Computed values

orthorhombic TiRuSi (Pnma), r2SCAN structure, axes b < a < c; HSE06 (remark: its Fermi surface is small, so slight doping could change this greatly); (ρ₀λ)_a, constant mean free path 288 ×10⁻¹⁶ Ω m²; ρ₀λ product along b (constant mean free path approximation) 198 ×10⁻¹⁶ Ω m²; ρ₀λ product along c (constant mean free path approximation) 158 ×10⁻¹⁶ Ω m²; ρλ product (constant mean free path, from the direction-averaged conductivity) 202 ×10⁻¹⁶ Ω m²
amorphous InGaZnO4, Ga atom (bonded to 4 O; 3.32 Å from the defect) at an O vacancy holding two H (charge 0; as two H on metals; the missing O was bonded to 3 In and 1 Zn; nearest metals In at 2.1 Å, In at 2.3 Å, Zn at 2.3 Å, In at 2.4 Å and Zn at 2.9 Å); r²SCAN (remark: such values missed their lab check; a learned potential made the glass; includes a lasting rearrangement of the glass); nuclear quadrupole coupling constant C_Q of ⁷¹Ga 19.0 MHz; electric-field-gradient (EFG) asymmetry η 0.76
Sn at the symmetric (10-12)[1-210] tilt GB in Ru (hcp), substituting for Ru, 1.46 solute atoms per nm²; r²SCAN; nearest-neighbor Sn-Ru distance (shortest) 2.65 angstrom; Sn solute Bader net charge 0.61 e; additional expansion perpendicular to the boundary plane vs. the clean boundary 0.07 angstrom
monoclinic (P21/c) HfO2 where Nb occupies 3.12% of the cation sites and N occupies 1.56% of the anion sites, stress-free, one quasi-random Hf31NbO63N cell; r2SCAN+rVV10 (remark: not checked against measurements); bulk modulus K (VRH) 196 GPa; Hill shear modulus, GH 104 GPa
SiOCH, modeled as methylated amorphous SiO2 with 2.8 Si-CH3 and 1.4 OH per nm², H2O adsorbed on a full inhibitor layer of butylphosphonic acid (bound by BuPO3H2 + OH* → PC4H10O3* + H2O; 0.7 per nm²), 1.45 nm² cell; transition-state theory on ωB97M-V//r2SCAN+rVV10 (remark: r2SCAN+rVV10 missed its lab check on layers' densities and losses; one patch of a glass that a learned potential made; the slab may have a lower form); Arrhenius activation energy Ea,des for desorption of the intact molecule, T = 250 °C 0.35 eV; log10 of the rate coefficient for molecular desorption in s⁻¹ at 150 °C 11.7; log10 of the rate coefficient for molecular desorption in s⁻¹ at 250 °C 12.5; log10 of the rate coefficient for molecular desorption in s⁻¹ at 350 °C 13.0
elementary step CHC* + * → C2* + H* on C54-TiSi2(111) with Si termination; r2SCAN+rVV10//rev-vdW-DF2 (remark: not checked against measurements); ΔEr (each adsorbed species calculated separately) 0.45 eV
a-SiCN:H (39 at.% H, Si36N22C28H54), one H2O molecule, at one cell's lowest site, centred 1.84 Å from the nearest atom of the undisturbed glass, closest contact O to H 1.83 Å, at rest; r2SCAN+rVV10 (remark: the glass is a bond-switching model; for the intact gas, which may also react with the glass); guest harm. vib. freq. (7th highest, glass fixed) 220 cm⁻¹; guest harm. vib. freq. (8th highest, glass fixed) 140 cm⁻¹; guest harm. vib. freq. (9th highest, glass fixed) 90 cm⁻¹
acid dissociation C2H8NO⁺ ⇌ C2H7NO + H⁺ in water, ligand, in any protonation state: ethanolamine; r2SCAN-D4/SMD//B3LYP-D4 with 12 explicit outer waters (remark: the method's mean absolute error on like measurements is 2.0 log units); acid ionization constant (pK_a) at 25 °C 7.5
ZnO (hexagonal, P63mc) with 2.78% Nb occupancy on the Zn site (1.2×10²¹ cm⁻³), periodic array of neutral dopants, at the undoped r2SCAN lattice, site symmetry m, no spin-orbit coupling; LAK on r2SCAN geometries (remark: the same calculation in HSE06 missed its lab check; another form is close in energy, and other methods may prefer it); computed band gap change of the undoped host at the same electron concentration in a jellium background -0.009 eV; absorption-edge blueshift for the pristine host with as many added electrons and a uniform compensating background 1.313 eV; m*_opt (undoped host + jellium, same electron concentration) 0.469 mₑ; unscreened plasma energy ħω_p of the undoped host at the same electron density in jellium 1.86 eV
non-crystalline Si3N4 with 4.3 surface NH2 and 4.3 surface NH per square nanometer, reaction N-H* + Ru(EtCp)2 → N-Ru(EtCp)* + EtCpH (Ru(EtCp)2 = bis(ethylcyclopentadienyl)ruthenium) at a full inhibitor layer of benzoic acid (bound by PhCOOH + NH2* → C7H5O2* + NH3; 4.3 per nm²), less one molecule per cell,, 1.16 nm² cell, gas at 10 Pa; transition-state theory on ωB97M-V//r2SCAN+rVV10 (remark: not checked against measurements; from a constrained structure, not a true saddle; its edge-sharing tetrahedra may be unusually reactive; one patch of a glass that a learned potential made; the slab has a lower form; with estimated vibrations); kB T² d ln k/dT for the reaction from the adsorbed state at 250 °C 5.58 eV; base-10 logarithm of the unimolecular rate constant from the adsorbed state in s⁻¹ at 250 °C -40.9; base-10 logarithm of the reactive sticking coefficient, 250 °C -50.5
atomic O adsorbed on hydroxylated β-Ga2O3(010), with 5.8 terminal OH and 5.8 bridging OH per nm², coverage 0.73 per nm²; rev-vdW-DF2//r2SCAN+rVV10 (remark: not checked against measurements; at best metastable, as a reacted form is lower in r2SCAN+rVV10; a bond of the surface opens); adsorbate binding energy Eb (more negative = stronger binding) -2.08 eV; binding energy relative to ½ O2 (negative = more stable than ½ O2) 1.00 eV
SF6 adsorbed on amorphous Al2O3 with 7.2 F per nm², coverage 0.90 per nm², intact; RPBE-D3//r2SCAN+rVV10 (remark: not checked against measurements; one small patch, and a learned potential made the glass; the surface is metastable, as it has a lower form); adsorbate binding energy Eb (more negative = stronger binding) -0.27 eV
isolated system of one neutral selenium atom and one neutral hafnium atom, lowest electronic state found, classical scattering by the repulsive part of the potential, by centre-of-mass energy; scalar-relativistic MP2 (remark: not checked against measurements; less sure, as one determinant describes the pair poorly); momentum-transport cross section for collisions at 100 eV 4.79 Å²; momentum-transport cross section for collisions at 300 eV 3.05 Å²; momentum-transport cross section for collisions at 1000 eV 1.71 Å²
orthorhombic Al2Ti (Cmmm), Cl interstitial, with the a axis shorter than b; r²SCAN (remark: a host atom left its site as it relaxed); relaxation volume in a 216-site supercell 25.2 Å³; nearest defect atom–Al distance 2.15 angstrom; Bader charge of the Cl defect atom -1.43 e
m-ZrO2, complex of a F substitutional on O and an O-site vacancy, charge 0, spin 1/2, on the O site with 4 Zr at a mean 2.21 Å and the O site with 3 Zr at a mean 2.09 Å, about C1 symmetry, nucleus: Zr with 7 O at 2.04 to 2.29 Å, 5.81 Å from the atom with the most spin; HSE06 (remark: hardly checked against measurements for such a metal; much of the isotropic part may be the PAW potential's error; the isotropic part is numerically unsure by about 3 MHz; the orbital term is left out, and may be large; the isotropic part lacks core polarization); isotropic component of the ⁹¹Zr hyperfine tensor -8.76 MHz
bare (111)-oriented iridium surface, N atom (bonded to N and C, and to Ir of the surface) of intact adsorbed benzotriazole, coverage 0.98 per nm²; r2SCAN ΔSCF on r2SCAN+rVV10 geometries (remark: not checked against measurements); core-level N 1s binding-energy shift (relative to N bonded to N and C in gaseous benzotriazole, after adding the adsorbate-free surface's work function) -0.94 eV; initial-state part of the N 1s shift (relative to N bonded to N and C in gaseous benzotriazole, after adding the adsorbate-free surface's work function) 2.62 eV; final-state (screening) part of the N 1s shift (relative to N bonded to N and C in gaseous benzotriazole, after adding the adsorbate-free surface's work function) -3.56 eV
wz-AlN with a cation-site La concentration of 16.7%, stress-free, one quasi-random Al40La8N48 cell; PBEsol (remark: the same calculation in r2SCAN+rVV10 missed its lab check); ε∞,⊥ 5.64; ion-clamped dielectric constant parallel to c 5.77
clean Ga-adatom GaN(0001)-(2×2) surface, neutral Al atom on Ga's site, 1.05 nm² cell; r2SCAN+rVV10 (remark: this method missed its lab check); segregation energy from the fifth atomic layer to an adatom's place (negative if favourable) 2.21 eV; segregation energy from the fifth atomic layer to the top atomic layer (a site that bears an adatom) (negative if favourable) 0.63 eV; segregation energy from the fifth atomic layer to the top atomic layer (a threefold site) (negative if favourable) 0.34 eV; segregation energy E_seg in the third atomic layer relative to the fifth (negative if favourable) -0.09 eV
hexagonal Ti2PbC (P6_3/mmc); LAK (remark: not checked against measurements); total Fermi surface area, summed over both spins 24.4 Å⁻²; vF (Fermi-surface average) 5.32 ×10⁵ m/s; electronic density of states at the Fermi energy, N(EF) 0.512 states/(eV atom)
one Pt atom on free-standing monolayer 1H-MoSe2 with one Se vacancy in the upper face; RPBE on r2SCAN+rVV10 geometries (remark: not checked against measurements); Ea for penetration of the sheet from above, from the landing site 4.54 eV; penetration barrier from below, relative to the landing site 1.86 eV
gas-phase reaction Ni(CO)4 → Ni(CO)3 + CO; r2SCAN-D4//PBE0-D3(BJ) (remark: this method missed its lab check); bond strength as the dissociation enthalpy at T = 298 K 137.7 kJ/mol
bromellite (BeO), complex of a F substitutional on O and an O-site vacancy, charge +1, atom: F with 4 Be at 1.75 to 2.09 Å, part of the defect; HSE06 ΔSCF on r2SCAN geometries (remark: such values missed their lab check, which had only other elements); F 1s core-level binding energy shift relative to substitutional F on the O site in charge state +1 -0.28 eV
tetragonal TaP (I4_1md), freestanding nanowire (growth direction [100], diameter 0.6 nm), 6 atoms per repeat, as Ta3P3, 300 K, current along the wire; PBEsol + non-self-consistent spin-orbit coupling on rescaled r2SCAN geometries (remark: not checked against measurements); ballistic conductance Gb 3.58 G₀; area-normalized ballistic conductance 0.987 ×10¹⁵ S/m²; per-area ballistic conductance ratio (G/A)/(G/A)_bulk 27.6; conductivity relative to bulk at the same constant relaxation time 33.8
gaseous OsCp2, name: bis(cyclopentadienyl)osmium; binary-encounter-Bethe (BEB) theory on Hartree-Fock orbitals with an ωB97M-V threshold (remark: not checked against measurements; Hartree-Fock's electronic state may differ from DFT's); electron-impact ionisation rate coefficient for Maxwellian electrons at kT = 2 eV 2.3e-15 m³/s; electron-impact ionisation rate coefficient for Maxwellian electrons at kT = 3 eV 1.2e-14 m³/s; electron-impact ionisation rate coefficient for Maxwellian electrons at kT = 5 eV 5.6e-14 m³/s; electron-impact ionisation rate coefficient for Maxwellian electrons at kT = 10 eV 2.3e-13 m³/s